First-principles data

At the r2SCAN level, monoclinic Cd₂Ge₃O₈ (space group C2/m) (-1.2% [100] uniaxial strain) shows a d_max from O to its first coordination shell of 2.014 Å and an average Poisson strain of 0.348 %.
At the r2SCAN level, monoclinic Bi₂InO₄F (space group C2/m) ((001) biaxial strain, ε = +1.6%) shows a d_max from O to its first coordination shell of 2.480 Å and a lattice strain perpendicular to the (001) planes of -1.112 %.
According to r2SCAN, triclinic CuWO₄ (at a pressure of 1.5 GPa) has a d_max from O to its first coordination shell of 2.049 Å and a ΔV/V0 of -1.583 %.
According to r2SCAN+D3(BJ), monoclinic C₂H₄O₂SSe (space group Pc) (at a pressure of 4.5 GPa) has a d_max from O to its first coordination shell of 1.447 Å and a ΔV/V0 of -15.08 %.
According to HSE06+D3, CO₂ phase III (at a pressure of 2 GPa) has a d_max from O to its first coordination shell of 1.161 Å and a ΔV/V0 of -15.12 %.
According to HSE06+D3, triclinic C₁₁H₁₃ClN₂O (space group P1̄) has a d_max from O to its first coordination shell of 1.004 Å.
At the r2SCAN level, monoclinic La₄CuO₇ (space group C2/m) (+0.8% [100] uniaxial strain) shows a d_max from O to its first coordination shell of 2.538 Å and an average Poisson strain of -0.313 %.
According to HSE06, HfO2 (space group Pca21) (-1.5% uniaxial strain along [001]) has a d_max from O to its first coordination shell of 2.240 Å and an average Poisson strain of 0.329 %.
According to r2SCAN, Hf4ZrTi3O4 (space group Cm) (-1.6% biaxial strain in the (010) plane) has a d_max from O to its first coordination shell of 2.301 Å and a lattice strain perpendicular to the (010) planes of 1.061 %.
According to HSE06, orthorhombic BiNbO₄ (space group Cmc2₁) ((001) biaxial strain, ε = -1.5%) has a d_max from O to its first coordination shell of 2.292 Å and a lattice strain perpendicular to the (001) planes of 1.323 %.
At the r2SCAN+D3(BJ) level, orthorhombic C₄H₁₀N₂O₄ (space group Pccn) shows a d_max from O to its first coordination shell of 1.267 Å.
According to r2SCAN+D3(BJ), triclinic C₄H₈N₁₀O₈ (space group P1̄) (at a pressure of 6 GPa) has a d_max from O to its first coordination shell of 1.344 Å and a ΔV/V0 of -16.02 %.
According to HSE06, MgGeO3 (space group Pbca) (-2.25% biaxial strain in the (001) plane) has a d_max from O to its first coordination shell of 1.797 Å and a lattice strain perpendicular to the (001) planes of 1.998 %.
According to HSE06, WSe3O12 (space group C2) (-1% uniaxial strain along [001]) has a d_max from O to its first coordination shell of 1.911 Å and an average Poisson strain of 0.229 %.
According to r2SCAN+D3(BJ), triclinic C₁₄H₁₄Cl₂N₂OZn (space group P1̄) (at a pressure of 2 GPa) has a d_max from O to its first coordination shell of 1.435 Å and a ΔV/V0 of -11.21 %.
According to r2SCAN, monoclinic TiSi₃O₈ (space group P2/m) ((001) biaxial strain, ε = +1.5%) has a d_max from O to its first coordination shell of 1.995 Å and a lattice strain perpendicular to the (001) planes of -1.397 %.
At the rVV10 level, C29H23OP (space group Cc) (at 1 GPa) shows a d_max from O to its first coordination shell of 1.512 Å and a ΔV/V0 of -6.087 %.
According to r2SCAN, orthorhombic MnSeO₄ (space group Cmcm) ((001) biaxial strain, ε = -0.75%) has a d_max from O to its first coordination shell of 1.678 Å and a lattice strain perpendicular to the (001) planes of 0.865 %.
At the HSE06 level, triclinic Na₂Ba₂UO₂S₄ (space group P1̄) (+2.4% [001] uniaxial strain) shows a d_max from O to its first coordination shell of 1.848 Å.
According to rVV10, monoclinic C₆H₅ClN₂O₂ (space group Pc) (at a pressure of 1 GPa) has a d_max from O to its first coordination shell of 1.275 Å and a ΔV/V0 of -5.804 %.
According to HSE06, monoclinic ZnNbVO₆ (space group Cm) (-1% [100] uniaxial strain) has a d_max from O to its first coordination shell of 2.055 Å and an average Poisson strain of 0.315 %.
At the r2SCAN level, orthorhombic MnGa₂SbO₈ (space group Cmmm) (at a pressure of 20 GPa) shows a d_max from O to its first coordination shell of 1.971 Å and a ΔV/V0 of -7.565 %.
At the HSE06+D3 level, monoclinic C₄O₂Se₄ (space group P2₁/c) ((010) biaxial strain, ε = +0.75%) shows a d_max from O to its first coordination shell of 1.201 Å and a lattice strain perpendicular to the (010) planes of -0.287 %.
According to r2SCAN, orthorhombic Ca₇In₃O₂ (space group Cmmm) has a d_max from O to its first coordination shell of 2.470 Å.